According to DFT (PBEsol), LiGaMn₂O₆ (space group R3) (spins ferromagnetic) has a conduction-band effective mass of 1.29 m₀.
At the MGGAC level, RbHg₂AlTe₄ (space group I222) shows a computed band gap Eg of 1.98 eV.
According to HSE06+D3(BJ), C₁₀H₈Br₂Cl₂N₂Pt (space group P1̄) (at 2 GPa) has a computed minimum direct energy gap of 3.122 eV.
At the BEEF-vdW level, MnFeCo₂₀Pt₂ (space group Amm2) shows an electronic DOS in a window of about ±0.4 eV centered on the Fermi energy of 1.067 states/eV per atom, a spin polarization around the Fermi energy of -46.67 % and a maximum spin magnetic moment on a single atom of 2.709 μ_B.
At the DFT (PBEsol) level, MgLa2CrO6 (space group R-3) (+0.8% biaxial strain in the (0001) plane) shows a total magnetic moment per atom of 0.20 μB per atom.
According to TASK, rhombohedral Bi has an electronic DOS in a window of about ±0.2 eV centered on the Fermi energy of 0.035 states/eV per atom.
At the SOGGA level, TaCu₂Al (space group P6₃/mmc) shows a V/N of 13.9 Å³ per atom.
At the PET-OMat-S (machine-learned potential) level, LaFe2Ge (space group P63/mmc) shows a C44 of 17.48 GPa, a Hill-averaged Poisson ratio of 0.334, a longitudinal acoustic velocity (polycrystalline average) of 4.423 km s⁻¹, a transverse elastic wave velocity in the polycrystal of 2.208 km s⁻¹ and an elastic-constant Debye temperature TD of 274.8 K.